DFT results

- Mg3TaNb2N6 (C2/m): HSE06 (remark: doubtful: it includes the strain energy of another functional's geometry) MgTaN2–MgNbN2 mixing energy (R-3m endmembers as reference) -4.930 meV atom⁻¹